Computed values

a-InGaZnO₄ with OH coverage of 6.9 nm⁻², O atom (in HOZn; bonded to H and Zn, and to Zn of the surface) of the adsorbed product of the step O-ZnEt* + H2O → O-Zn(OH)* + C2H6 (earlier: ZnEt2 binds at O-H and loses Et as C2H6), areal coverage of 0.86 per square nanometer / r2SCAN+rVV10 (remark: one small patch, and a learned potential made the glass; the surface is metastable, as it has a lower form; the product may have lower forms) / length of the O–H bond: 0.96 Å / length of the O–Zn bond: 1.91 Å / oxygen–zinc bond distance to the surface: 2.02 Å / height z (z = 0 at the top heavy atom of the adsorbate-free surface): 0.5 Å
α-quartz SiO2 in P3221, S migration by the interstitial mechanism, path: the lowest for long-range travel along one line, charge 0 / HSE06 (remark: a rival form or path lies close; not checked against measurements) / ΔVm (> 0 if the migration barrier rises under compression): -9.8 Å^3 / strain derivative of the migration barrier for biaxial strain in the (001) plane (tensile positive): 12 meV/% / lower limit over orientations of the slope of hopping barrier versus tensile strain, uniaxial loading along [100]: -7 meV/% / max. dE_m/dε over orientations (uniaxial stress ∥ [100], tensile ε > 0): 26 meV/%